silicon, substitutional Au impurity paired with a C interstitial defect, charge -2, spin 1/2, about Cs symmetry, nucleus: Si with 4 Si at 2.34 to 2.36 Å, 3.23 Å from the atom with the most spin, mean of 2 alike by HSE06 (remark: the isotropic part lacks core polarization) => ²⁹Si a_iso -30.4 MHz, axial spin-dipolar term b of the ²⁹Si A-tensor (A∥ = a_iso + 2b) -3.40 MHz